{"compound": "Au2MgSiS4", "space_group": "Pmn21", "method": "GGA-PBEsol", "bulk modulus [GPa]": 39}
{"compound": "PbSi₅", "space_group": "#44", "method": "PET-OMAD-S (machine-learned potential)", "bulk modulus [GPa]": 72}
{"compound": "ordered Mg₀.₄Cd₀.₄Zn₀.₂S", "space_group": "#44", "method": "PET-MAD-S 1.6 (machine-learned potential)", "bulk modulus [GPa]": 62}
{"compound": "RhPtAl₂", "space_group": "#123", "method": "r²SCAN", "bulk modulus [GPa]": 211}
{"compound": "Mg2PbZnSe4", "space_group": "I-42m", "method": "DFT-LDA", "bulk modulus [GPa]": 46}
{"compound": "CoPdPt₂Ni₄Ge₂Si₂", "space_group": "#107", "method": "MACE-MPA-0 (machine-learned potential)", "bulk modulus [GPa]": 173}
{"compound": "ordered Sc₀.₂₅In₀.₅Al₀.₂₅N", "space_group": "#12", "method": "GGA-PBEsol", "bulk modulus [GPa]": 200}
{"compound": "PdCoSi₂", "space_group": "#4", "method": "MACE-MPA-0 (machine-learned potential)", "bulk modulus [GPa]": 197}
{"compound": "Pt₂Cu₃Al₃", "space_group": "#189", "method": "GGA-PBEsol", "bulk modulus [GPa]": 163}
{"compound": "K₃ScNb₂O₈", "space_group": "#164", "method": "GGA-PBEsol", "bulk modulus [GPa]": 47}
{"compound": "Zn₂Cd₄SeTe₅", "space_group": "#156", "method": "PET-MAD-S 1.6 (machine-learned potential)", "bulk modulus [GPa]": 42}
{"compound": "BaTiTa₂O₈", "space_group": "#12", "method": "SevenNet-l3i5+D3(BJ) (machine-learned potential)", "bulk modulus [GPa]": 38}
{"compound": "ordered AlP₀.₂Sb₀.₈", "space_group": "#82", "method": "GGA-PBEsol", "bulk modulus [GPa]": 59}
{"compound": "BaAg2TiF8", "space_group": "P2/m", "method": "PET-MAD-S 1.6 (machine-learned potential)", "bulk modulus [GPa]": 38}
{"compound": "Ba₃SiSeS₃O", "space_group": "#160", "method": "GGA-PBEsol", "bulk modulus [GPa]": 42}
{"compound": "Al₂RuCu", "space_group": "#225", "method": "GGA-PBEsol", "bulk modulus [GPa]": 175}